Computed values

According to optB88-vdW on rev-vdW-DF2 geometries, an ordered monolayer of the carboxylic acid C9H18O2 (R-COOH → RCOO* + ½ H2, R = octyl) on bare Cu(100) (4.51 molecules per nm², 2 per cell) (remark: this kind of calculation missed its lab check; such changes were mostly too negative; noisy by about 0.05 eV) has a work function shift ΔΦ on coating of -0.93 eV.